Calculated properties

Q: What does r²SCAN+rVV10 give for HfSiS in P4/nmm?
A: The elongation of the equilibrium crystal habit is 1, the flatness of the crystal's equilibrium form is 2.54, the surface area fraction of the dominant form on the equilibrium crystal shape is 53 %, the area-averaged γ of the equilibrium crystal shape (ECS) is 1.106 J/m2, the nanoparticle formation energy (size 5 nm) is -1.131 eV/atom and the sphericity of the Wulff shape is 0.80.

Task: estimate the r²SCAN result for Ga2Al4O9 in P-3c1.
Answer: elongation of the equilibrium crystal habit 1, flatness of the crystal's equilibrium form 1.17, surface area fraction of the dominant form on the equilibrium crystal shape 37 %, area-averaged γ of the equilibrium crystal shape (ECS) 1.80 J/m2, nanoparticle formation energy (size 5 nm) -2.765 eV/atom and sphericity of the Wulff shape 0.94

Task: estimate the r²SCAN+rVV10 result for InNb2S4 in Imm2.
Answer: elongation of the equilibrium crystal habit 1.09, flatness of the crystal's equilibrium form 4.166, surface area fraction of the dominant form on the equilibrium crystal shape 60 %, area-averaged γ of the equilibrium crystal shape (ECS) 0.44 J/m2, nanoparticle formation energy (size 5 nm) -1.036 eV/atom and sphericity of the Wulff shape 0.67

Q: What does r²SCAN give for Ir3Te8 in R-3 (remark: with most of the surface rearranged)?
A: The elongation of the equilibrium crystal habit is 1.36, the flatness of the crystal's equilibrium form is 1, the surface area fraction of the dominant form on the equilibrium crystal shape is 52 %, the area-averaged γ of the equilibrium crystal shape (ECS) is 0.557 J/m2, the nanoparticle formation energy (size 5 nm) is -0.175 eV/atom and the sphericity of the Wulff shape is 0.93.

Q: What does r²SCAN+rVV10 give for chalcopyrite MgSiP2 in I-42d?
A: The elongation of the equilibrium crystal habit is 1, the flatness of the crystal's equilibrium form is 1.05, the surface area fraction of the dominant form on the equilibrium crystal shape is 56 %, the area-averaged γ of the equilibrium crystal shape (ECS) is 1.04 J/m2, the nanoparticle formation energy (size 5 nm) is -0.342 eV/atom and the sphericity of the Wulff shape is 0.92.

Task: estimate the r²SCAN result for AcIr2Ga2 in P4/nmm.
Answer: elongation of the equilibrium crystal habit 1.01, flatness of the crystal's equilibrium form 1, surface area fraction of the dominant form on the equilibrium crystal shape 44 %, area-averaged γ of the equilibrium crystal shape (ECS) 1.34 J/m2, nanoparticle formation energy (size 5 nm) -0.579 eV/atom and sphericity of the Wulff shape 0.95

Q: What does r²SCAN give for Ti2CdN in P63/mmc?
A: The elongation of the equilibrium crystal habit is 1, the flatness of the crystal's equilibrium form is 1.01, the surface area fraction of the dominant form on the equilibrium crystal shape is 45.5 %, the area-averaged γ of the equilibrium crystal shape (ECS) is 1.79 J/m2, the nanoparticle formation energy (size 5 nm) is -0.904 eV/atom and the sphericity of the Wulff shape is 0.93.

Task: estimate the r²SCAN+rVV10 result for Ca3PdGe3 in Cmcm.
Answer: elongation of the equilibrium crystal habit 1.18, flatness of the crystal's equilibrium form 1, surface area fraction of the dominant form on the equilibrium crystal shape 31 %, area-averaged γ of the equilibrium crystal shape (ECS) 1.006 J/m2, nanoparticle formation energy (size 5 nm) -0.582 eV/atom and sphericity of the Wulff shape 0.95

Q: What does r²SCAN give for Eu3HgO in Pm-3m?
A: The elongation of the equilibrium crystal habit is 1, the flatness of the crystal's equilibrium form is 1, the surface area fraction of the dominant form on the equilibrium crystal shape is 42 %, the area-averaged γ of the equilibrium crystal shape (ECS) is 0.657 J/m2, the nanoparticle formation energy (size 5 nm) is -1.326 eV/atom and the sphericity of the Wulff shape is 0.96.

Task: estimate the r²SCAN+rVV10 result for MgZnTe2 in P-4m2.
Answer: elongation of the equilibrium crystal habit 1, flatness of the crystal's equilibrium form 1.04, surface area fraction of the dominant form on the equilibrium crystal shape 61 %, area-averaged γ of the equilibrium crystal shape (ECS) 0.44 J/m2, nanoparticle formation energy (size 5 nm) -0.649 eV/atom and sphericity of the Wulff shape 0.92

Q: What does r²SCAN give for Sc3S4 in P63/m?
A: The elongation of the equilibrium crystal habit is 1.13, the flatness of the crystal's equilibrium form is 1, the surface area fraction of the dominant form on the equilibrium crystal shape is 55 %, the area-averaged γ of the equilibrium crystal shape (ECS) is 0.64 J/m2, the nanoparticle formation energy (size 5 nm) is -2.011 eV/atom and the sphericity of the Wulff shape is 0.93.

Task: estimate the r²SCAN result for Gd3NiSi2 in Pnma.
Answer: elongation of the equilibrium crystal habit 1.22, flatness of the crystal's equilibrium form 1.1, surface area fraction of the dominant form on the equilibrium crystal shape 37 %, area-averaged γ of the equilibrium crystal shape (ECS) 1.17 J/m2, nanoparticle formation energy (size 5 nm) -0.546 eV/atom and sphericity of the Wulff shape 0.94

Q: What does r²SCAN give for Sc3BC3 in P4/mmm?
A: The elongation of the equilibrium crystal habit is 1.46, the flatness of the crystal's equilibrium form is 1, the surface area fraction of the dominant form on the equilibrium crystal shape is 56 %, the area-averaged γ of the equilibrium crystal shape (ECS) is 1.49 J/m2, the nanoparticle formation energy (size 5 nm) is -0.519 eV/atom and the sphericity of the Wulff shape is 0.86.

Q: What does r²SCAN give for NdPt3B in P4mm?
A: The elongation of the equilibrium crystal habit is 1, the flatness of the crystal's equilibrium form is 1.054, the area-averaged γ of the equilibrium crystal shape (ECS) is 1.42 J/m2, the nanoparticle formation energy (size 5 nm) is -0.776 eV/atom and the sphericity of the Wulff shape is 0.93.

Q: What does r²SCAN give for breathing pyrochlore LiInCr4S8?
A: The elongation of the equilibrium crystal habit is 1, the flatness of the crystal's equilibrium form is 1, the surface area fraction of the dominant form on the equilibrium crystal shape is 69 %, the area-averaged γ of the equilibrium crystal shape (ECS) is 0.629 J/m2 and the nanoparticle formation energy (size 5 nm) is -1.001 eV/atom.

Task: estimate the r²SCAN+rVV10 result for BaAg2GeS4 in I-42m.
Answer: elongation of the equilibrium crystal habit 1, flatness of the crystal's equilibrium form 1.01, surface area fraction of the dominant form on the equilibrium crystal shape 39 %, area-averaged γ of the equilibrium crystal shape (ECS) 0.55 J/m2, nanoparticle formation energy (size 5 nm) -0.830 eV/atom and sphericity of the Wulff shape 0.91

Task: estimate the r²SCAN result for Sr4LaFe4CrO15 in Cm (remark: with most of the surface rearranged).
Answer: elongation of the equilibrium crystal habit 1.01, flatness of the crystal's equilibrium form 1.067, surface area fraction of the dominant form on the equilibrium crystal shape 18 %, area-averaged γ of the equilibrium crystal shape (ECS) 1.16 J/m2, nanoparticle formation energy (size 5 nm) -2.368 eV/atom and sphericity of the Wulff shape 0.95

Task: estimate the r²SCAN result for TaV2C in Cmcm.
Answer: elongation of the equilibrium crystal habit 1.02, flatness of the crystal's equilibrium form 1.14, surface area fraction of the dominant form on the equilibrium crystal shape 18 %, area-averaged γ of the equilibrium crystal shape (ECS) 3.15 J/m2, nanoparticle formation energy (size 5 nm) -0.150 eV/atom and sphericity of the Wulff shape 0.96

Task: estimate the r²SCAN+rVV10 result for LiMgGa2 in I4/mmm.
Answer: elongation of the equilibrium crystal habit 1.14, flatness of the crystal's equilibrium form 1, area-averaged γ of the equilibrium crystal shape (ECS) 0.844 J/m2, nanoparticle formation energy (size 5 nm) -0.111 eV/atom and sphericity of the Wulff shape 0.93

Q: What does r²SCAN give for SrTmF5 in C2/c?
A: The elongation of the equilibrium crystal habit is 1.16, the flatness of the crystal's equilibrium form is 1.12, the surface area fraction of the dominant form on the equilibrium crystal shape is 23 %, the area-averaged γ of the equilibrium crystal shape (ECS) is 0.65 J/m2, the nanoparticle formation energy (size 5 nm) is -4.369 eV/atom and the sphericity of the Wulff shape is 0.92.

Task: estimate the r²SCAN+rVV10 result for In2BiSb in I-42d.
Answer: elongation of the equilibrium crystal habit 1.01, flatness of the crystal's equilibrium form 1, surface area fraction of the dominant form on the equilibrium crystal shape 53 %, area-averaged γ of the equilibrium crystal shape (ECS) 0.50 J/m2, nanoparticle formation energy (size 5 nm) 0.026 eV/atom and sphericity of the Wulff shape 0.94

Q: What does r²SCAN+rVV10 give for Hg8Pb in I4/mmm (remark: with most of the surface rearranged)?
A: The elongation of the equilibrium crystal habit is 1, the flatness of the crystal's equilibrium form is 1.03, the area-averaged γ of the equilibrium crystal shape (ECS) is 0.445 J/m2, the nanoparticle formation energy (size 5 nm) is 0.095 eV/atom and the sphericity of the Wulff shape is 0.93.

Q: What does r²SCAN give for Ca2CoIrO6 in P21/c?
A: The elongation of the equilibrium crystal habit is 1.07, the flatness of the crystal's equilibrium form is 1.03, the surface area fraction of the dominant form on the equilibrium crystal shape is 17 %, the area-averaged γ of the equilibrium crystal shape (ECS) is 1.263 J/m2, the nanoparticle formation energy (size 5 nm) is -1.854 eV/atom and the sphericity of the Wulff shape is 0.95.

Task: estimate the r²SCAN result for RuIrO4 in Cmmm.
Answer: elongation of the equilibrium crystal habit 1, flatness of the crystal's equilibrium form 1.04, surface area fraction of the dominant form on the equilibrium crystal shape 50 %, area-averaged γ of the equilibrium crystal shape (ECS) 1.721 J/m2, nanoparticle formation energy (size 5 nm) -0.932 eV/atom and sphericity of the Wulff shape 0.91